Computed values

With r2SCAN+rVV10, we obtain for the etch step (*O)2SiF2 + CF2(g) → (*O)SiF2-CF2-*O (CF2 inserting into the Si-O back bond; once the site has reacted with 1 HF) on (101) surface of α-cristobalite SiO2 with 4.9 fluorine atoms per square nanometer (1.63 nm² surface cell) (remark: charges from the smooth valence density) a net charge of the gas-derived atoms at the transition state from Bader analysis of -0.19 e and a summed Bader partial charge of the atoms supplied by the gas (after reaction, before product desorption) of -0.10 e.
With r2SCAN+rVV10, we obtain for the etch step (*N)2(*NH)SiF + H2O(g) → (*N)2SiF(OH)···*NH2 (H2O adding across the Si-N back bond (to *NH)) on β-phase Si3N4 (0001) surface functionalized with OH at 6.0 groups/nm² and NH at 6.0 groups/nm² (1.50 nm² surface cell) (remark: the surface is metastable, as it has a lower form; charges from the smooth valence density) a net charge of the gas-derived atoms at the transition state from Bader analysis of -0.12 e and a summed Bader partial charge of the atoms supplied by the gas (after reaction, before product desorption) of -0.26 e.